First-principles data

In₃P₂As (space group Imm2, No. 44) by GGA-PBEsol → calculated Eg^dir 0.209 eV
SnSi₂Ge₃ (space group Imm2, No. 44), uniaxial [010] strain of -1% by LDA → elastic strain energy 0.985 meV per atom, σ (uniaxial, tension positive) -1.316 GPa